DFT (r2SCAN) gives Fe3Al2Si (P-3m1) an unscreened plasma frequency of 3.61 eV, a square root of the mean-square Fermi velocity of 3.61 ×10⁵ m/s, a bulk resistivity × electron mean free path of 15.3 ×10⁻¹⁶ Ω m², a smallest intraband plasma frequency of 3.53 eV, a maximum plasma frequency of 3.77 eV and a figure of merit ρλ along the optimal transport axis of 14.1 ×10⁻¹⁶ Ω m².

r2SCAN+rVV10 predicts that germanium monoselenide (R-3m) has an unscreened plasma frequency of 0.31 eV, a square root of the mean-square Fermi velocity of 2.10 ×10⁵ m/s, a smallest intraband plasma frequency of 0.30 eV and a maximum plasma frequency of 0.32 eV.

r2SCAN+rVV10 gives HgSbAs (P3m1) an unscreened plasma frequency of 5.32 eV, a square root of the mean-square Fermi velocity of 10.2 ×10⁵ m/s, a bulk resistivity × electron mean free path of 18.9 ×10⁻¹⁶ Ω m², a smallest intraband plasma frequency of 5.06 eV, a maximum plasma frequency of 5.81 eV and a figure of merit ρλ along the optimal transport axis of 16.3 ×10⁻¹⁶ Ω m².

DFT (r2SCAN) predicts that Ag2Al2MgSr (P-3m1) has an unscreened plasma frequency of 5.39 eV, a square root of the mean-square Fermi velocity of 8.11 ×10⁵ m/s, a bulk resistivity × electron mean free path of 14.9 ×10⁻¹⁶ Ω m², a smallest intraband plasma frequency of 2.14 eV, a maximum plasma frequency of 6.42 eV and a figure of merit ρλ along the optimal transport axis of 10.8 ×10⁻¹⁶ Ω m².

DFT (r2SCAN) gives YPd4Zn2Al (R-3m) an unscreened plasma frequency of 6.03 eV, a square root of the mean-square Fermi velocity of 7.83 ×10⁵ m/s, a bulk resistivity × electron mean free path of 10.9 ×10⁻¹⁶ Ω m², a smallest intraband plasma frequency of 4.88 eV, a maximum plasma frequency of 6.53 eV and a figure of merit ρλ along the optimal transport axis of 9.47 ×10⁻¹⁶ Ω m².

DFT (r2SCAN) gives Sc2Rh3Si (P63/mmc) an unscreened plasma frequency of 3.30 eV, a square root of the mean-square Fermi velocity of 3.55 ×10⁵ m/s, a bulk resistivity × electron mean free path of 17.4 ×10⁻¹⁶ Ω m², a smallest intraband plasma frequency of 2.41 eV, a maximum plasma frequency of 4.59 eV and a figure of merit ρλ along the optimal transport axis of 10.4 ×10⁻¹⁶ Ω m².

r2SCAN+rVV10 predicts that Ba8PdZn2 (C2/m) has an unscreened plasma frequency of 1.31 eV, a square root of the mean-square Fermi velocity of 2.17 ×10⁵ m/s, a bulk resistivity × electron mean free path of 68.8 ×10⁻¹⁶ Ω m², a smallest intraband plasma frequency of 1.19 eV, a maximum plasma frequency of 1.45 eV and a figure of merit ρλ along the optimal transport axis of 56.8 ×10⁻¹⁶ Ω m².

DFT (r2SCAN) gives GaIrNi3 (P21/c) an unscreened plasma frequency of 3.19 eV, a square root of the mean-square Fermi velocity of 2.43 ×10⁵ m/s, a bulk resistivity × electron mean free path of 14.1 ×10⁻¹⁶ Ω m², a smallest intraband plasma frequency of 2.87 eV, a maximum plasma frequency of 3.54 eV and a figure of merit ρλ along the optimal transport axis of 12.4 ×10⁻¹⁶ Ω m².

DFT (r2SCAN) predicts that CaSi3 (I4/mmm) has an unscreened plasma frequency of 4.56 eV, a square root of the mean-square Fermi velocity of 7.32 ×10⁵ m/s, a bulk resistivity × electron mean free path of 18.3 ×10⁻¹⁶ Ω m², a smallest intraband plasma frequency of 2.91 eV, a maximum plasma frequency of 5.19 eV and a figure of merit ρλ along the optimal transport axis of 14.3 ×10⁻¹⁶ Ω m².

r2SCAN+rVV10 predicts that Cr2GaMnTe6 (R3) has an unscreened plasma frequency of 1.22 eV, a square root of the mean-square Fermi velocity of 2.67 ×10⁵ m/s, a bulk resistivity × electron mean free path of 94.4 ×10⁻¹⁶ Ω m², a smallest intraband plasma frequency of 1.18 eV, a maximum plasma frequency of 1.30 eV and a figure of merit ρλ along the optimal transport axis of 82.2 ×10⁻¹⁶ Ω m².

DFT (r2SCAN) gives Li5ScPd6 (Cmmm) an unscreened plasma frequency of 5.62 eV, a square root of the mean-square Fermi velocity of 8.82 ×10⁵ m/s, a bulk resistivity × electron mean free path of 14.5 ×10⁻¹⁶ Ω m², a smallest intraband plasma frequency of 5.08 eV, a maximum plasma frequency of 5.93 eV and a figure of merit ρλ along the optimal transport axis of 13.0 ×10⁻¹⁶ Ω m².

DFT (r2SCAN) gives Hf3Mn2Ru (Cmmm) an unscreened plasma frequency of 3.29 eV, a square root of the mean-square Fermi velocity of 3.65 ×10⁵ m/s, a bulk resistivity × electron mean free path of 18.0 ×10⁻¹⁶ Ω m², a smallest intraband plasma frequency of 2.79 eV, a maximum plasma frequency of 3.66 eV and a figure of merit ρλ along the optimal transport axis of 14.0 ×10⁻¹⁶ Ω m².